Q: What does PET-OMat-S (machine-learned potential) give for RbCO$_{3}$ (space group R$\bar{3}$c) (under biaxial strain of -3.6% in the (11$\bar{2}$0) plane, other dimensions fixed) (remark: doubtful: the result may have an error that comes from the set-up or the analysis; without LO-TO splitting)?
A: The highest zone-center phonon is 1380 cm-1.